First-principles data

* Sc2TeS(11-20) slab [#194], 3.8 Å film: DFT (PBEsol) surface energy 0.81 J/m2
* PdAgO2 [C2/m]: TPSSh computed widest gap near the Fermi level 0.973 eV, computed gap between filled and empty levels 0.973 eV
* VCo2Ga3 [#123]: PET-OMat-S (machine-learned potential) elastic constant C44 104.4 GPa, Poisson's ratio (Hill average) 0.316, longitudinal speed of sound in a polycrystal 5.458 km/s, transverse speed of sound in a polycrystal 2.829 km/s, elastic Debye temperature 403.9 K
* NbRh [#123]: SG4 density of states within about 0.4 eV of the Fermi level 0.881 states/eV per atom
* Ru2Ni2Cu3 [#160]: optB86b-vdW density of states within about 0.4 eV of the Fermi level 1.058 states/eV per atom
* Co2Cu5(101) slab [#139], 10.0 Å film: DFT (PBEsol) density of states within about 0.2 eV of the Fermi level 0.677 states/eV per atom, spin polarisation near the Fermi level -47.69 %, largest spin moment on one atom 1.840 μB
* Zr3Ti3SiAs2 [#157], substitutional P on the As site, 1 in 6: HSE06 hybrid DFT density of states within about 0.4 eV of the Fermi level 0.341 states/eV per atom
* CoPt6In [#47], substitutional Ru on the Co site, 1 in 4: r2SCAN meta-GGA (remark: doubtful) net spin moment of the cell 0.662 μB
* nickel stannate [#148]: HSE06 hybrid DFT computed band gap 3.23 eV
* Sc4N2Te3 [Pnma], Cl substituting for Te (4-fold site), 1 in 12: MS-PBEl (remark: doubtful: the moment doesn't fit the electron count, so bands are partly filled on this k-mesh) computed widest gap near the Fermi level 1.212 eV, computed gap between filled and empty levels 0.000 eV
* Pt3B2(10-10) slab [#167], 3.4 Å film: r²SCAN+SOC density of states within about 0.2 eV of the Fermi level 0.297 states/eV per atom
* niobium monoxide [#221], substitutional Gd on the Nb site, 1 in 12: PBEsol+U density of states within about 0.4 eV of the Fermi level 0.355 states/eV per atom, spin polarisation near the Fermi level -0.38 %, net spin moment of the cell 7.091 μB, largest spin moment on one atom 6.888 μB
* La2AgAl7 [#99], substitutional Pb on the Al site (site 4 of 5), 1 in 28: DFT-LDA density of states within about 0.4 eV of the Fermi level 0.422 states/eV per atom
* InAl5P6 [#21], neutral P antisite on the Al site (site 2 of 3), 24-atom cell: DFT (PBEsol) (remark: doubtful) net spin moment of the cell 0.108 μB, largest spin moment on one atom 0.014 μB
* CoPdNi2(100) slab [#119], 3.6 Å film: PBEsol+SOC net moment 0.94 μB/atom
* KPO2H2 [#15], neutral H-site vacancy, 24-atom cell, from the pure elements: BLYP (remark: doubtful: it includes the strain energy of another functional's geometry) defect formation energy 1.34 eV
* SrTiSn3 [#194]: SevenNet-l3i5 (machine-learned potential) bulk modulus 48 GPa
* SrPdCuGe2 [I-4m2]: r2SCAN meta-GGA density of states within about 0.4 eV of the Fermi level 0.429 states/eV per atom
* Cd3HgTe4 [P3m1], (11-20) surface, 9.2 Å film: DFT-LDA (remark: doubtful: it includes the strain energy of another functional's geometry) surface energy 0.31 J/m2
* PbCd4Te5(100) slab [#44], 6.9 Å film: r2SCAN meta-GGA surface energy 0.24 J/m2
* TaVRuAl [F-43m], (110) surface, 8.7 Å film: DFT (PBEsol) density of states within about 0.2 eV of the Fermi level 0.784 states/eV per atom, spin polarisation near the Fermi level 31.83 %, largest spin moment on one atom 1.803 μB
* CrSeI [#59]: HLE17 largest spin moment on one atom 3.605 μB
* Ga4AlAs5(100) slab [#44], 4.0 Å film: r2SCAN meta-GGA mean distance to the nearest neighbour 2.388 Å, distance between the film's outermost nuclei 2.479 Å, shortest distance between two atoms 2.385 Å
* Co3Pd5Ni2 [#156]: r2SCAN meta-GGA energy of formation 0.07 eV/atom